Computed values

Formula	Symmetry	Method	Formation energy [eV/atom]
ScPdNiIn	No. 216	HSE06	-0.74
CsCuC$_{2}$	No. 123	HSE06	0.23